First-principles data

Formula; Space group; Theory; Formation energy per atom [eV atom⁻¹]
BaSrSn₄O₆ (barium strontium tin oxide); Amm2; HSE; -1.85
V3Rh5; Amm2; GGA-PBEsol; -0.38